decomposition of chemisorbed or physisorbed CH₂CHCCH to surface-bound CH₂CHCC and H on Al/Co-terminated CoAl(110); RPBE//rev-vdW-DF2; activation energy (E_a) relative to the adsorbed reactant state: 0.91 eV; transition-state energy relative to the gas-phase reactant: -0.94 eV
gaseous InMe2(NH3), name: amminedimethylindium; PBE0-D3(BJ)//ωB97X-D3(BJ) (remark: not checked against measurements); vertical IE: 6.00 eV; AIE: 5.02 eV; vertical electron affinity: 0.33 eV; EA_ad (anion is a loosely bound fragment complex): 0.86 eV; E(neutral) − E(anion) at the optimised anion geometry (weakly bound fragments): 1.59 eV